DFT results

At the PBEsol on HSE06 geometries level, S on O's site next to a vacancy of O in monoclinic HfO2 (P21/c) (charge +1, spin 1/2, on the O site with 3 Hf at a mean 2.08 Å and the O site with 3 Hf at a mean 2.08 Å, about C1 symmetry, nucleus: Hf with 6 O at 2.03 to 2.28 Å and 1 S at 2.50 Å, 5.95 Å from the atom with the most spin) (remark: hardly checked against measurements for such a metal; the orbital term is left out, and may be large; the isotropic part lacks core polarization) shows a ¹⁷⁷Hf isotropic hyperfine parameter a_iso of 46.3 MHz and an axial part (A∥ − A_iso)/2 of the ¹⁷⁷Hf hyperfine tensor of 2.56 MHz.